Computed values

1. cubic diamond (C), substitutional O impurity, charge +1, spin 1/2, about C3v symmetry, nucleus: C with 4 C at 1.48 to 1.54 Å, 1.48 Å from the atom with the most spin, mean of 3 alike: HSE06 hybrid DFT principal ¹³C hyperfine coupling constant of smallest magnitude -25.5 MHz, middle principal component of the carbon-13 HFC tensor (ordered by magnitude) -28.2 MHz, ¹³C hyperfine principal value Azz (largest in magnitude) -29.8 MHz, core polarisation term of the ¹³C isotropic HFCC 3.14 MHz
2. 4H-SiC (#186), Cu replacing Si, 4H polytype, charge 0, spin 3/2, on the hexagonal site of Si, about C3v symmetry, nucleus: C with 4 Si at 1.88 to 1.89 Å, 4.76 Å from the atom with the most spin, mean of 6 alike: HSE06 hybrid DFT principal ¹³C hyperfine coupling constant of smallest magnitude 1.85 MHz, middle principal component of the carbon-13 HFC tensor (ordered by magnitude) 1.98 MHz, ¹³C hyperfine principal value Azz (largest in magnitude) 6.55 MHz, core polarisation term of the ¹³C isotropic HFCC -1.62 MHz